Simulation summary

Task: estimate the r²SCAN result for YNiCu (Pmma) (+2% biaxial strain in the (100) plane, other dimensions held).
Answer: density of states within about 0.2 eV of the Fermi level 0.623 states/eV per atom, energy relative to the unstrained cell 8.463 meV/atom and mean in-plane stress, positive in tension 3.631 GPa

Task: estimate the GGA-PBEsol result for Li5SbO4 (C2/m, monoclinic).
Answer: density of states within about 0.2 eV of the Fermi level 0.340 states/eV per atom